Calculated properties

| crystal | space group | system | theory | remark | frequency below which phonons contribute 50% of κ_L [THz] | phonon mean free path Λ corresponding to a normalized cumulative thermal conductivity of 50% [nm] |
|---|---|---|---|---|---|---|
| AlN | - | C_N center, 1 × 10²⁰ cm⁻³ neutral defects, each with 1 unpaired spin, at 300 K within the RTA | r2SCAN + T-matrix and Boltzmann transport | this method missed its lab check; leaves out scattering by the defect's spin or reorientation | 7.3 | 54 |
| rutile SnO2 | P42/mnm, tetragonal | Mg_Sn center, defect charge -2, conc. 1E20 cm-3, temp. 300 K, relaxation-time approx., w/o free-carrier scattering | r2SCAN + T-matrix and Boltzmann transport | this method missed its lab check on dopants that give free carriers; the defect's scattering is probably a little low | 2.7 | 85 |
| zinc-blende GaAs | F-43m | Si on Ga's site, charge +1, no free-carrier scattering, 1e20 defects/cm³, 300 K, relaxation-time approximation | PBEsol (partly with r2SCAN force constants) + T-matrix and Boltzmann transport | the same calculation in r2SCAN missed its lab check on dopants that give free carriers; the defect's scattering is probably a little low | 1.5 | 250 |
| monoclinic HfO2 | P21/c, monoclinic | Zr_Hf center, uncharged defects at 1E20/cm3, 300 K, relaxation-time approx. | r2SCAN + T-matrix and Boltzmann transport | this method missed its lab check; the host's anharmonic force constants fit less well than usual | 2.3 | 42 |
| wurtzite InN | P63mc | Ga on In's site, neutral, 1e20 defects/cm³, 300 K, relaxation-time approximation | r2SCAN + T-matrix and Boltzmann transport | this method missed its lab check | 1.8 | 380 |
| 4H-SiC | P63mc | Pt on C's site, 4H polytype, quasi-cubic (k) C site, charge +2, no free-carrier scattering, 1e20 defects/cm³, 300 K, relaxation-time approximation | r2SCAN + T-matrix and Boltzmann transport | this method missed its lab check on dopants that give free carriers; the defect's scattering is probably a little low | 5.6 | 110 |
| AlAs | - | Cl_As center, defect charge +2, conc. 1E20 cm-3, temp. 300 K, relaxation-time approx., w/o free-carrier scattering | PBEsol (partly with r2SCAN force constants) + T-matrix and Boltzmann transport | the same calculation in r2SCAN missed its lab check on dopants that give free carriers; the defect's scattering is probably a little low; rough, as an atom is too loosely held to be harmonic | 2.5 | 40 |
| c-In2O3 | - | Cr_In center, C2-symmetric In site, charge +1, 2 unpaired electrons, no free-carrier scattering, 1e20 defects/cm³, 300 K, relaxation-time approximation | PBEsol (partly with r2SCAN force constants) + T-matrix and Boltzmann transport | the same calculation in r2SCAN missed its lab check on dopants that give free carriers; the defect's scattering is probably a little low; leaves out scattering by the defect's spin or reorientation | 1.5 | 130 |
| ZnO | - | F_i center, defect charge -1, conc. 1E20 cm-3, temp. 300 K, relaxation-time approx., w/o free-carrier scattering | PBEsol (partly with r2SCAN force constants) + T-matrix and Boltzmann transport | the same calculation in r2SCAN missed its lab check on dopants that give free carriers; the defect's scattering is probably a little low | 1.9 | 130 |
| wurtzite BeO | P63mc, hexagonal | Hf_Be center, defect charge +2, conc. 1E20 cm-3, temp. 300 K, relaxation-time approx., w/o free-carrier scattering | r2SCAN + T-matrix and Boltzmann transport | this method missed its lab check on dopants that give free carriers; the defect's scattering is probably a little low; rough, as an atom is too loosely held to be harmonic | 11 | 33 |
| BN | F-43m | interstitial O, charge +1, 1 unpaired electron, no free-carrier scattering, 1e20 defects/cm³, 300 K, relaxation-time approximation | PBEsol (partly with r2SCAN force constants) + T-matrix and Boltzmann transport | the same calculation in r2SCAN missed its lab check on dopants that give free carriers; the defect's scattering is probably a little low; leaves out scattering by the defect's spin or reorientation; from a small supercell, whose images affect the defect strongly | 6.7 | 450 |
| zincblende Ge0.5Si0.5 | F-43m, cubic | Mn_Si center, BTE-RTA, 300 K, ordered host, q = 0, spin moment 3 μ_B per defect, n_def = 1 × 10²⁰ cm⁻³ | HSE06 (partly with r2SCAN force constants) + T-matrix and Boltzmann transport | the same calculation in r2SCAN missed its lab check; leaves out scattering by the defect's spin or reorientation; rough, as its electronic state depends on the k-points; the real, disordered material conducts heat much less well | 1.4 | 140 |
| ZnInGaO4 | R3m | Fe on Zn's site, ordered model, charge +1, 5 unpaired electrons, no free-carrier scattering, 1e20 defects/cm³, 300 K, relaxation-time approximation | r2SCAN + T-matrix and Boltzmann transport | this method missed its lab check on dopants that give free carriers; the defect's scattering is probably a little low; leaves out scattering by the defect's spin or reorientation; the real, disordered material conducts heat much less well | 1.7 | 190 |
| MgO | Fm-3m | Nb on Mg's site, charge +3, no free-carrier scattering, 1e20 defects/cm³, 300 K, relaxation-time approximation | PBEsol (partly with r2SCAN force constants) + T-matrix and Boltzmann transport | the same calculation in r2SCAN missed its lab check on dopants that give free carriers; the defect's scattering is probably a little low | 5.7 | 26 |
| InAs | - | Y_In center, uncharged defects at 1E20/cm3, 300 K, relaxation-time approx. | PBEsol (partly with r2SCAN force constants) + T-matrix and Boltzmann transport | the same calculation in r2SCAN missed its lab check; the host's gap nearly or wholly closes in this functional | 0.87 | 180 |
| beta-Ga2O3 | C2/m, monoclinic | B_Ga center, tetrahedral Ga site, neutral, B relaxed off the site, 1e20 defects/cm³, 300 K, relaxation-time approximation | r2SCAN + T-matrix and Boltzmann transport | this method missed its lab check | 2.1 | 81 |